{"compound": "monoclinic AlN₂Sc", "space_group": "C2/m", "system": "Ge_Al center (site 2 of 2), on 1 of 6 sublattice sites", "method": "DFT-PBEsol", "remark": "doubtful: it includes the strain energy of another functional's geometry", "substitution energy [eV]": 3.74}